DFT results

| formula | symmetry | method | remark | formation enthalpy [eV/atom] |
|---|---|---|---|---|
| MgZrPdAl | F-43m, cubic | PET-OMat-S (machine-learned potential) | - | -0.49 |
| TiSiO4 | I-4, tetragonal | DFT (LDA) | doubtful: it includes the strain energy of another functional's geometry | -3.10 |
| LiAlS2 | P3m1, trigonal | DFT (LDA) | - | -1.35 |
| ZnGe | Cm, monoclinic | DFT-HSE06 | - | 0.23 |
| SrGa2Si2 | P-3m1, trigonal | DFT-HSE06 | - | -0.24 |
| defect chalcopyrite ZnAl2Te4 | - | LAK | doubtful: it includes the strain energy of another functional's geometry | -0.54 |
| AgSb3 | R-3m, rhombohedral | OFR2 | - | 0.09 |
| Ba2HfS2Te2 | I4/mmm | PET-OMat-S (machine-learned potential) | - | -1.73 |
| WRu2Si | P4/mmm | DFT-r2SCAN | - | -0.36 |
| Ti2CN | Pmma, orthorhombic | r2SCAN+SOC | - | -1.32 |
| Cd2Sn2AsSb3 | C2, monoclinic | DFT (LDA) | - | -0.01 |
| Cd4BeSeTe4 | R3m, rhombohedral | PET-OMat-S (machine-learned potential) | - | -0.42 |
| In2GaAlSb3As | P1, triclinic | AM05 | doubtful: it includes the strain energy of another functional's geometry | -0.13 |
| LiSbS | P2_1/m, monoclinic | DFT-r2SCAN | - | -0.85 |
| Sr2AgMg | Amm2, orthorhombic | TPSS | doubtful: it includes the strain energy of another functional's geometry | -0.11 |
| Mg3GeN3 | R-3, rhombohedral | DFT-r2SCAN | - | -0.68 |